crystal, system, theory, remark, "solute segregation energy, referenced to a substitutional site in bulk CuAl2 (negative values favour segregation) [eV]"
Cl substituting for Al at the Σ5 (310)[001] symmetric tilt grain boundary in θ-CuAl2, "substituting for Al 1.3 Å from the boundary plane, one solute atom per 0.91 nm²", r2SCAN, not checked against measurements; the solute relaxes over 1 Å off that site, 0.02